First-principles data

Task: estimate the r2SCAN+D3(BJ) result for ScTaP2Cl2 (P-6m2, hexagonal).
Answer: formation energy per atom -0.52 eV/atom

Task: estimate the revPBE result for CoNiPCl (P3m1, trigonal).
Answer: formation energy per atom -0.05 eV/atom